With HSE06-D3(BJ)//r2SCAN+rVV10, we obtain for the etch step (*O)2SiF2 + HF(g) → (*O)SiF3 + *OH (HF breaking the Si-O back bond) on a-SiO2, surface OH number density = 4.1 per nm² (starting geometry around one Si atom: Si-F bonds of 1.58 and 1.58 Å, Si-O bonds of 1.59 and 1.61 Å, in a cell of 1.45 nm²) (remark: not checked against measurements; one patch of a glass that a learned potential made; one site of one small amorphous model; the surface is metastable, as it has a lower form) an adsorption energy before reaction (negative if bound) of -0.58 eV.